{"formula": "MoNb₂S₈Zr", "sg": "P3m1", "case": "neutral S vacancy (site 6 of 8), supercell size: 36 atoms, reference: pure elements", "xc": "PET-OMat-S (machine-learned potential)", "remark": "doubtful: it includes the strain energy of another functional's geometry", "defect formation energy [eV]": 2.9}
{"formula": "Hg7ZnSe3Te5", "sg": "Cm", "case": "neutral Hg vacancy (site 2 of 7), 48-atom cell, from the pure elements", "xc": "PET-MAD-S 1.6 (machine-learned potential)", "defect formation energy [eV]": 1.8}
{"formula": "Pd₂Se₃Sn", "sg": "P3̄", "case": "neutral Pd vacancy (next to 4 Se and 2 Sn), supercell size: 36 atoms, reference: pure elements", "xc": "r2SCAN", "defect formation energy [eV]": 1.1}
{"formula": "BaPdP", "sg": "P213", "case": "neutral C interstitial, 24-atom cell, from the pure elements", "xc": "AM05", "remark": "doubtful: it includes the strain energy of another functional's geometry", "defect formation energy [eV]": 2.7}
{"formula": "Ge₇Y₄", "sg": "P2₁", "case": "neutral Ge vacancy (site 4 of 4), 44-atom simulation cell, Y-rich chemical potentials", "xc": "r2SCAN", "defect formation energy [eV]": -1.2}
{"formula": "Ti3WAl2", "sg": "P4/mmm", "case": "neutral W vacancy, 24-atom cell, from the pure elements", "xc": "SG4", "remark": "doubtful: it includes the strain energy of another functional's geometry", "defect formation energy [eV]": 2.6}
{"formula": "CHfNbSn", "sg": "P3̄m1", "case": "neutral C vacancy (next to 6 Hf), supercell size: 32 atoms, reference: pure elements", "xc": "r2SCAN", "defect formation energy [eV]": 3.5}
{"formula": "GaN₄ScY₂", "sg": "C2/m", "case": "neutral Sc-on-Ga antisite defect, supercell size: 32 atoms, reference: pure elements", "xc": "PET-OMat-S (machine-learned potential)", "defect formation energy [eV]": -4.0}
{"formula": "PtSe₆Sn₂", "sg": "P3̄1m", "case": "neutral Se-on-Sn antisite defect, supercell size: 27 atoms, reference: pure elements", "xc": "SevenNet-l3i5 (machine-learned potential)", "remark": "doubtful: it includes the strain energy of another functional's geometry", "defect formation energy [eV]": 1.4}
{"formula": "Rh2Ni5Al7", "sg": "P2/m", "case": "neutral Al vacancy (site 2 of 4), 28-atom cell, from the pure elements", "xc": "SOGGA", "defect formation energy [eV]": 2.9}
{"formula": "Al₃CuPt₂", "sg": "P4̄m2", "case": "neutral Al-on-Pt antisite defect (next to 6 Al and 2 Cu), supercell size: 24 atoms, reference: pure elements", "xc": "PBEsol", "defect formation energy [eV]": 2.3}
{"formula": "Ga6P5Sb", "sg": "Cm", "case": "neutral P vacancy (site 1 of 3), 36-atom cell, from the pure elements", "xc": "PBEsol", "defect formation energy [eV]": 2.7}
{"formula": "La₃Ni₈Sn", "sg": "Cm", "case": "neutral Ni vacancy (site 1 of 4), supercell size: 36 atoms, reference: pure elements", "xc": "r2SCAN", "defect formation energy [eV]": -0.4}
{"formula": "NaAg3S2", "sg": "Fd-3m", "case": "neutral S vacancy, 24-atom cell, from the pure elements", "xc": "r2SCAN+D3(BJ)", "remark": "doubtful: it includes the strain energy of another functional's geometry", "defect formation energy [eV]": 2.3}
{"formula": "Na2PbMnCl6", "sg": "R3", "case": "neutral Na vacancy (site 1 of 2), 30-atom cell, from the pure elements", "xc": "r2SCAN+rVV10", "defect formation energy [eV]": 4.0}
{"formula": "Cu₂NiSi", "sg": "I4̄m2", "case": "neutral Cu vacancy (site 2 of 2), supercell size: 32 atoms, reference: pure elements", "xc": "PET-OMat-S (machine-learned potential)", "defect formation energy [eV]": 0.6}
{"formula": "AlCr₃Mn₂Se₈", "sg": "R3̄m", "case": "neutral Mn vacancy, supercell size: 28 atoms, reference: pure elements", "xc": "r2SCAN", "defect formation energy [eV]": 2.7}
{"formula": "Al₆As₅Ga₂Sb₃", "sg": "Cm", "case": "neutral As self-interstitial, supercell size: 48 atoms, reference: pure elements", "xc": "vdW-DF3-opt1", "remark": "doubtful: it includes the strain energy of another functional's geometry", "defect formation energy [eV]": 2.5}
{"formula": "Ga4P3Sb", "sg": "I-42m", "case": "neutral Ga-on-P antisite (site 2 of 2), 32-atom cell, from the pure elements", "xc": "SevenNet-0 (machine-learned potential)", "defect formation energy [eV]": 1.3}
{"formula": "Pd₃Se₂Te₈Ti₂", "sg": "P3m1", "case": "neutral Ti-on-Pd antisite defect (site 3 of 3), supercell size: 45 atoms, reference: pure elements", "xc": "MACE-MPA-0 (machine-learned potential)", "remark": "doubtful: it includes the strain energy of another functional's geometry", "defect formation energy [eV]": -0.6}
{"formula": "Cu₉LaSr₂", "sg": "C2/m", "case": "neutral Cu vacancy (site 3 of 3), supercell size: 36 atoms, reference: pure elements", "xc": "HSE06", "remark": "doubtful: it includes the strain energy of another functional's geometry", "defect formation energy [eV]": 0.8}
{"formula": "Fe₅Sn", "sg": "P3̄m1", "case": "neutral Sn-on-Fe antisite defect (next to 8 Fe and 3 Sn), 36-atom simulation cell, Sn-rich chemical potentials", "xc": "MACE-MPA-0 (machine-learned potential)", "defect formation energy [eV]": 1.5}
{"formula": "La5Pd2Au", "sg": "I4/mcm", "case": "neutral Au vacancy, 32-atom cell, from the pure elements", "xc": "PET-MAD-S 1.6 (machine-learned potential)", "remark": "doubtful: it relaxed to a cell whose proportions differ from the given one's by over 8%", "defect formation energy [eV]": 2.9}
{"formula": "Ga2GeBi", "sg": "I-42d", "case": "neutral Ar interstitial, 32-atom cell, from the pure elements", "xc": "PBEsol", "defect formation energy [eV]": 1.8}
{"formula": "Br₅Cs₂ITi", "sg": "I4mm", "case": "neutral Cs vacancy, supercell size: 36 atoms, reference: pure elements", "xc": "PET-OMat-S+D3(BJ) (machine-learned potential)", "defect formation energy [eV]": 4.3}
{"formula": "Ga₃SnV₁₂", "sg": "Pmmm", "case": "neutral vanadium-on-Ga antisite defect (site 1 of 2), supercell size: 32 atoms, reference: pure elements", "xc": "SevenNet-0 (machine-learned potential)", "defect formation energy [eV]": 0.6}
{"formula": "In₃S₈TiY₃", "sg": "R3̄m", "case": "neutral Ti-on-In antisite defect, supercell size: 30 atoms, reference: pure elements", "xc": "PBEsol", "defect formation energy [eV]": 0.3}
{"formula": "PbSn₂Te₃", "sg": "Immm", "case": "neutral Pb vacancy, supercell size: 30 atoms, reference: pure elements", "xc": "PET-OMat-S (machine-learned potential)", "defect formation energy [eV]": 0.8}
{"formula": "Pb₂Se₂SnTe", "sg": "P3m1", "case": "neutral Se vacancy (next to 3 Pb and 3 Sn), supercell size: 24 atoms, reference: pure elements", "xc": "PBEsol", "defect formation energy [eV]": 2.1}
{"formula": "Pb₂SSe", "sg": "P4/mmm", "case": "neutral Se vacancy, supercell size: 32 atoms, reference: pure elements", "xc": "SCAN", "remark": "doubtful: it includes the strain energy of another functional's geometry", "defect formation energy [eV]": 2.3}
{"formula": "BBrCl₄Sc₄", "sg": "C2/m", "case": "neutral B self-interstitial, supercell size: 30 atoms, reference: pure elements", "xc": "PBEsol", "defect formation energy [eV]": 1.2}
{"formula": "GaMg₆O₈", "sg": "Fm3̄m", "case": "neutral Mg vacancy, supercell size: 30 atoms, reference: pure elements", "xc": "r2SCAN", "defect formation energy [eV]": 9.7}